Mg4La2ZnHg3 (Amm2, No. 38)
functional: DFT (PBEsol)
mean distance from Hg to its 5 nearest neighbours: 2.811 Å